When Mg$_2$Pt$_2$ZnIn (P$\bar{4}$m2, tetragonal) is calculated with PBEsol+SOC (remark: doubtful: it includes the strain energy of another functional's geometry), the MgPtIn–MgPtZn mixing energy (F$\bar{4}$3m endmembers as reference) is 22.11 meV/atom.